Computed values

| crystal | system | functional | remark | result |
|---|---|---|---|---|
| gaseous Nb(O)H⁻ | anion of: hydridooxoniobium | ωB97M-V//ωB97X-D3(BJ) | a ground state's spin is unsure | spin multiplicity of the lowest electronic state 4 |
| gaseous W(CO)2(NH3)⁻ | anion of: amminedicarbonyltungsten | ωB97M-V//ωB97X-D3(BJ) | - | spin multiplicity of the lowest electronic state 2 |
| gaseous WOI⁺ | cation of: iodooxotungsten | ωB97M-V//ωB97X-D3(BJ) | - | spin multiplicity of the lowest electronic state 3 |
| gaseous MnO3⁺ | rearranged, cation of: manganese trioxide | ωB97M-V//ωB97X-D3(BJ) | spin-contaminated | spin multiplicity of the lowest electronic state 3 |
| gaseous CoCl2 | - | ωB97M-V//ωB97X-D3(BJ) | - | spin multiplicity M of the ground electronic state 4 |
| gaseous IrCp(CO)(OH2)⁺ | cation of: aqua(carbonyl)(cyclopentadienyl)iridium | ωB97M-V//ωB97X-D3(BJ) | - | spin multiplicity of the lowest electronic state 2 |
| gaseous V(NMe2)⁺ | cation of: (dimethylamido)vanadium | ωB97M-V//ωB97X-D3(BJ) | - | spin multiplicity of the lowest electronic state 4 |
| gaseous MoCp2H2⁻ | anion of: bis(cyclopentadienyl)dihydridomolybdenum | ωB97M-V//ωB97X-D3(BJ) | the ion is at best metastable | spin multiplicity of the lowest electronic state 2 |
| gaseous WCl2Br2⁺ | cation of: dibromodichlorotungsten | ωB97M-V//ωB97X-D3(BJ) | - | spin multiplicity of the lowest electronic state 2 |
| gaseous MoHCl3 | name: trichlorohydridomolybdenum | ωB97M-V//ωB97X-D3(BJ) | - | spin multiplicity of the lowest electronic state 3 |
| gaseous SbEt | - | ωB97M-V//PBE0-D3(BJ) | - | ground-state spin multiplicity, M = 2S + 1 3 |
| gaseous MoEtCl3⁻ | anion of: trichloro(ethyl)molybdenum | ωB97M-V//ωB97X-D3(BJ) | - | spin multiplicity of the lowest electronic state 4 |
| gaseous WOBr3⁺ | cation of: tribromooxotungsten | ωB97M-V//ωB97X-D3(BJ) | - | spin multiplicity of the lowest electronic state 1 |
| gaseous [FeI2]2 | - | ωB97M-V//PBE0-D3(BJ) | spin-contaminated; a ground state's spin is unsure | ground-state spin multiplicity, M = 2S + 1 1 |
| gaseous Si(NH3) | name: amminesilicon | ωB97M-V//ωB97X-D3(BJ) | - | spin multiplicity of the lowest electronic state 3 |
| gaseous CFBrI⁻ | anion of: bromofluoroiodomethyl radical | ωB97M-V//ωB97X-D3(BJ) | - | spin multiplicity of the lowest electronic state 1 |
| gaseous RhHCl⁺ | rearranged, cation of: chlorohydridorhodium | ωB97M-V//ωB97X-D3(BJ) | - | spin multiplicity of the lowest electronic state 3 |
| gaseous IrCl2Br2⁺ | cation of: dibromodichloroiridium | ωB97M-V//ωB97X-D3(BJ) | - | spin multiplicity of the lowest electronic state 1 |
| gaseous Fe(CO)2(NO)⁻ | anion of: dicarbonyl(nitrosyl)iron | ωB97M-V//ωB97X-D3(BJ) | a ground state's spin is unsure; spin-contaminated | spin multiplicity of the lowest electronic state 1 |
| gaseous V(NEtMe)3⁻ | anion of: tris(ethylmethylamido)vanadium | ωB97M-V//ωB97X-D3(BJ) | - | spin multiplicity of the lowest electronic state 4 |
| gaseous WO2 | - | ωB97M-V//ωB97X-D3(BJ) | spin-contaminated | spin multiplicity M of the ground electronic state 1 |
| gaseous MoBr(CO)4 | name: bromotetracarbonylmolybdenum | ωB97M-V//ωB97X-D3(BJ) | - | spin multiplicity of the lowest electronic state 2 |
| gaseous MnBr(CO)3 | name: bromotricarbonylmanganese | ωB97M-V//ωB97X-D3(BJ) | - | spin multiplicity of the lowest electronic state 1 |
| gaseous MnBr(CO) | name: bromo(carbonyl)manganese | ωB97M-V//ωB97X-D3(BJ) | - | spin multiplicity of the lowest electronic state 5 |
| gaseous NEt | name: ethylnitrene | ωB97M-V//ωB97X-D3(BJ) | - | spin multiplicity of the lowest electronic state 3 |
| gaseous Ti(OH)3 | - | ωB97M-V//PBE0-D3(BJ) | - | ground-state spin multiplicity, M = 2S + 1 2 |
| gaseous Cr(CO)5(CNMe) | CNMe: methyl isocyanide | ωB97M-V//PBE0-D3(BJ) | - | ground-state spin multiplicity, M = 2S + 1 1 |
| gaseous Nb(O)Me⁺ | cation of: methyloxoniobium | ωB97M-V//ωB97X-D3(BJ) | - | spin multiplicity of the lowest electronic state 2 |
| gaseous MoOCl(NMe2)⁻ | anion of: chloro(dimethylamido)oxomolybdenum | ωB97M-V//ωB97X-D3(BJ) | - | spin multiplicity of the lowest electronic state 2 |
| gaseous GaMeEt⁻ | anion of: ethyl(methyl)gallium | ωB97M-V//ωB97X-D3(BJ) | - | spin multiplicity of the lowest electronic state 1 |
| gaseous IrF(CO)⁻ | anion of: carbonylfluoroiridium | ωB97M-V//ωB97X-D3(BJ) | - | spin multiplicity of the lowest electronic state 2 |
| gaseous WCl5⁻ | anion of: tungsten pentachloride | ωB97M-V//ωB97X-D3(BJ) | - | spin multiplicity of the lowest electronic state 3 |